At the r2SCAN level, Fe2CoGa (space group F-43m) shows a calculated density of 8.49 g/cc, a decomposition energy (negative if stable) of 69 meV/atom, a cohesive energy of 4.34 eV atom⁻¹ and an electronic density of states at the Fermi level N(EF) of 0.69 per eV per atom.
According to r2SCAN+rVV10, ZnGa3ON3 (space group P3m1) has a calculated density of 6.06 g/cc, a decomposition energy (negative if stable) of 5 meV/atom and a cohesive energy of 4.45 eV atom⁻¹.
At the r2SCAN level, Rh2SnSb (space group Pmc21) shows a calculated density of 9.99 g/cc, a decomposition energy (negative if stable) of -21 meV/atom, a cohesive energy of 4.73 eV atom⁻¹ and an electronic density of states at the Fermi level N(EF) of 0.17 per eV per atom.
According to r2SCAN+rVV10, Zn3In2F8 (space group C2/m) has a calculated density of 4.48 g/cc, a decomposition energy (negative if stable) of 62 meV/atom and a cohesive energy of 3.68 eV atom⁻¹.